DFT results

amorphous InGaZnO4, Zn atom (with a share of the trapped electrons; neighbours O at 1.99, 2.00 and 2.02 Å; nearest metal Ga at 2.44 Å; 1.86 Å from the defect) at an O vacancy with one H 3.4 Å away (charge -1; as H on metal; the missing O was bonded to 3 In and 1 Ga; the metals nearest to the vacant site are Ga at 1.5 Å, Zn at 1.9 Å, Ga at 2.2 Å, Zn at 3.2 Å and Ga at 3.3 Å); r2SCAN ΔSCF (remark: not checked against measurements; a learned potential made the glass; metals trap two of the electrons, and in HSE06 such forms are almost never as stable as charge +1; without the cell's charged background, about 0.2 eV higher per unit of positive charge); zinc 2p core-level binding energy minus its mean value in the film without defects -0.41 eV
amorphous Ga-Zn-O with Ga:Zn = 1:1, metal with a share of the trapped electrons at an O vacancy holding one H (charge -1; with two electrons trapped on metals); r2SCAN ΔSCF (remark: not checked against measurements; a learned potential made the glass; without the cell's charged background, about 0.2 eV higher per unit of positive charge; some sites may ionize in a larger cell; some sites aren't minima in HSE06; some sites include a lasting rearrangement of the glass); mean Zn 2p core-level binding-energy shift over 23 Zn sites (relative to the Zn mean in the defect-free film) -0.09 eV; Zn 2p CLS (min. of 23 Zn sites, site BE minus average Zn BE in the defect-free film) -0.67 eV; Zn 2p core-level binding energy shift relative to the Zn average in the defect-free film (maximum over 23 sites where the atom is Zn) 0.60 eV; mean shift in Zn 2p core-electron binding energy (ΔCEBE) across the 4 sites whose first coordination shell is 2 O, measured from the Zn average in the defect-free film 0.31 eV; mean shift in Zn 2p core-electron binding energy (ΔCEBE) across the 18 sites whose first coordination shell is 3 O, measured from the Zn average in the defect-free film -0.18 eV